Calculated properties

compound; system; theory; remark; result
Si0.5Ge0.5(100) 2×1 with a single Cl bonded to each dimer atom; "etch step (*Si)GeCl3 + HCl(g) → *SiH + GeCl4(g) (HCl breaking the last Ge-Si back bond; once the site has reacted with 2 Cl2), at a site where one Ge atom starts bonded to Cl at 2.17, Cl at 2.17, Cl at 2.17, Si at 2.52 Å, 1.22 nm² cell"; HSE06-D3(BJ)//r²SCAN+rVV10 with a ωB97M-V cluster correction; "not checked against measurements; includes the strain of a crowded layer; one random arrangement of the alloy"; "binding energy of the reactant on the surface before reaction (negative if bound) -0.20 eV; reaction energy from the separated reactants to the separated products -1.83 eV; E(adsorbed products) − E(separated reactants) -2.21 eV; desorption energy of the gaseous reaction product 0.38 eV"
m-HfO2(-111) surface with mixed hydroxylation, 2.3 bridging and 2.3 terminal OH per nm²; "reaction O-HfCl3* + H2O → O-HfCl2(OH)* + HCl (co-reactant's ligand exchange; following O-H* + HfCl4 → O-HfCl3* + HCl; the grafted Hf is bonded to two O and one OH of the surface), 1.31 nm² cell"; r²SCAN+rVV10; not checked against measurements; "pre-reaction adsorption energy, negative when bound -1.45 eV; reaction energy from separated reactants to separated products -0.15 eV"
clean 2×1 surface of pseudomorphic Si0.75Ge0.25(001) with the Si in-plane lattice parameter (in-plane strain −1.0%); "reaction BH3(g) → BH2* + H* (dissociative adsorption; BH2 goes to the Ge atom and H to the Si atom) at the two atoms of one dimer (bare Si and bare Ge), 2.36 nm² cell"; RPBE//r²SCAN+rVV10; "not checked against measurements; one random arrangement of the alloy"; pre-reaction adsorption energy, negative when bound -1.26 eV
bare silicon (001) wafer surface, 2×1 reconstructed; "reaction PH3(g) → PH2* + H* (dissociative adsorption; PH2 goes to the Si atom and H to the As atom) at the two atoms of one dimer (bare Si and bare As), 2.36 nm² cell"; r²SCAN+rVV10; "not checked against measurements; the adsorbed state is at another site"; pre-reaction adsorption energy, negative when bound -1.31 eV
(111) surface of germanium with every outermost atom terminated by a single chlorine atom; etch step (*Ge)3GeCl + H2O(g) → (*Ge)3Ge(OH) + HCl(g) (H2O replacing Cl), 1.25 nm² cell; rev-vdW-DF2//r²SCAN+rVV10; not checked against measurements; "initial-state adsorption energy Ead (negative for binding) -0.11 eV; reaction energy from separated reactants to separated products 0.52 eV; final-state energy relative to the separated reactants (products still adsorbed) 0.27 eV; energy required to desorb the volatile reaction product 0.26 eV"
α-cristobalite SiO2(101) with 4.9 single silanols per nm²; etch step (*O)3SiF + H2(g) → (*O)2SiHF + *OH (H2 breaking the Si-O back bond), 1.63 nm² cell; rev-vdW-DF2//r²SCAN+rVV10; not checked against measurements; "initial-state adsorption energy Ead (negative for binding) -0.07 eV; reaction energy from separated reactants to product 1.43 eV; reaction energy at the most favourable site found (product relative to separated reactants) 0.94 eV"
Cl-passivated Si(110); "reaction Ge2H6(g) + Cl* → GeH3* + GeH3Cl(g) (exchange with a surface group; the two bonds swap partners) at a surface Si atom, 1.25 nm² cell"; ωB97M-V//r²SCAN+rVV10; "not checked against measurements; includes the strain of a crowded layer"; "pre-reaction adsorption energy, negative when bound -0.31 eV; reaction energy from separated reactants to separated products 0.08 eV"
ScF3(100) at its fivefold site; ligand transfer F* + BCl3 → Cl* + BFCl2, which hands Cl to a top Sc atom (originally bonded to 5 F), 1.62 nm² cell; HSE06-D3(BJ)//r²SCAN+rVV10; not checked against measurements; "binding energy of the reactant on the surface before reaction (negative if bound) -1.19 eV; reaction energy from the separated reactants to the separated products -0.49 eV; E(adsorbed products) − E(separated reactants) -1.72 eV; desorption energy of the gaseous reaction product 1.22 eV"